{"compound": "ordered Hf0.75Zr0.25S1.75Se0.25", "space_group": "Cm", "system": "[010] axis strained by +2.4%, remaining dimensions unchanged", "method": "PBE+D3(BJ)", "me* [m_e]": 0.54}
{"compound": "CdInGaS4", "space_group": "P222", "method": "PBEsol+D3(BJ)", "me* [m_e]": 0.21}
{"compound": "ScPb2NbO6", "space_group": "Pmm2", "system": "-3% (010) biaxial strain, out-of-plane dimension fixed", "method": "DFT (PBE)", "remark": "doubtful", "me* [m_e]": 0.75}
{"compound": "Cs2CdSeSO6", "space_group": "R3m", "system": "under 3 GPa pressure", "method": "r2SCAN meta-GGA", "me* [m_e]": 0.69}
{"compound": "double perovskite Sr2AlSbO6", "system": "uniaxially strained by +2.25% along [110]", "method": "PW91", "me* [m_e]": 0.27}
{"compound": "ScGaAl2O6", "space_group": "R3", "method": "DFT (PBEsol)", "me* [m_e]": 0.47}
{"compound": "Na6BiSbO8", "space_group": "P2", "system": "(100)-plane biaxial strain: -1.5%", "method": "DFT (PBEsol)", "me* [m_e]": 0.42}
{"compound": "Hf2SnGeO8", "space_group": "Cmmm", "system": "+1.5% biaxial strain in the (010) plane, other dimensions held", "method": "rev-vdW-DF2", "me* [m_e]": 0.32}